Calculated properties

isolated Nb adatom on C40-type NbSi2(10-11) with Si termination, surface atoms displaced to the lowest-energy structure found in the as-cut cell | RPBE + transition-state theory with r2SCAN vibrations (remark: the same calculation in r2SCAN missed its lab check on pure metals' adatoms; its lowest form is Nb on Si's site plus Si adatom; a lower path may exist; this form of the face wouldn't be stable in equilibrium) | log10 of the surface-defect hopping diffusivity in cm²/s at 300 °C, transverse to [010] -17.1 | log10 of the surface-layer thickness–diffusivity product for mass transport (δD, cm^3 s^-1), 100 °C, across [010], at exact stoichiometry -47.6 | log10 of the surface-layer thickness–diffusivity product for mass transport (δD, cm^3 s^-1), 300 °C, across [010], at exact stoichiometry -34.4 | log10 of the surface-layer thickness–diffusivity product for mass transport (δD, cm^3 s^-1), 400 °C, across [010], at exact stoichiometry -30.7
Si adatom on the Pd/Si-terminated (11-21) surface of Fe2P-type Pd2Si, surface atoms displaced to the lowest-energy structure found in the as-cut cell | r2SCAN + transition-state theory with r2SCAN vibrations (remark: this method missed its lab check on pure metals' adatoms; the vibrations may not be converged with the k-points; the crystal distorts easily, so it may depend on the cell; may be far off, as the crystal is nearly unstable; the path runs obliquely to this direction) | log10 of the surface-defect hopping diffusivity in cm²/s at 300 °C, transverse to [11-2] -7.5 | log10 of the surface-layer thickness–diffusivity product for mass transport (δD, cm^3 s^-1), 100 °C, across [11-2], at exact stoichiometry -29.6 | log10 of the surface-layer thickness–diffusivity product for mass transport (δD, cm^3 s^-1), 300 °C, across [11-2], at exact stoichiometry -22.8 | log10 of the surface-layer thickness–diffusivity product for mass transport (δD, cm^3 s^-1), 400 °C, across [11-2], at exact stoichiometry -21.1
intermetallic Cu3Al (space group Pmmn), V_Cu defect, with lattice parameters ordered a < b | r2SCAN + transition-state theory with r2SCAN vibrations (remark: this method missed its lab check on diffusion in compounds) | log10 D_d ∥ a (defect diffusivity in cm²/s, T = 300 °C) -9.7
nickel silicide NiSi (space group Pnma), Si_i defect | r2SCAN + transition-state theory with r2SCAN vibrations (remark: this method missed its lab check on diffusion in compounds; its lowest form is Si on Ni's site plus Ni interstitial) | log10 D_d ∥ c (defect diffusivity in cm²/s, T = 300 °C) -11.4